hydroxylated (001) surface of monoclinic HfO2 with 7.6 bridging OH groups per nm², surface Hf atom (bonded to 6 O, and to Cl of the adsorbate; 1.1 Å below the adsorbate-free surface's top heavy atom) beside the adsorbed product of the step O-H* + Si2Cl6 → O-Si(SiCl3)Cl2* + HCl (SiCl3 = trichlorosilyl), adsorption density 0.95 nm⁻²; PBEsol ΔSCF on r²SCAN+rVV10 geometries (remark: its lab check passed, but had no case like this; the product may have lower forms; less sure for a transition metal in a compound); hafnium 4f7/2 core-electron binding energy shift (ΔCEBE) from the same level in the substrate: -0.10 eV